DFT results

barium orthovanadate (Ba3V2O8) in R-3m, No. 166, La_Ba, Wyckoff site 6c, atomic coordinates 0, 0, 0.21
functional: r²SCAN with HSE06 band edges
remark: further charges may be stable
emission width at 300 K (hole capture at charge 0): 0.74 eV

2H-tungsten disulfide, Si_S
functional: DFT-HSE06
emission width at 300 K (hole capture at charge -2): 0.24 eV

LuV0.5Rh0.5O3 in Pnma, No. 62, substitutionally disordered alloy
functional: DFT-HSE06
calculated band gap: 2.26 eV

Cu2HgSiTe3S in Cm, No. 8, Mg_Cu
functional: r²SCAN+rVV10 with HSE06 band edges
transition level above valence band (+1/0): 0.78 eV
transition level below conduction band (+1/0): 0.01 eV